First-principles data

Compound, Symmetry, Case, Method, Remark, Result
rhombohedral Sr3NiIrO6, "R-3c, #167", "point defect In(Ni), substitution level 1/4", PBEsol, doubtful, substitution energy -2.1 eV
Sc4GaN5, Immm, "(010) surface, 8.9 Å film", PBEsol, -, surface energy 1.2 J/m2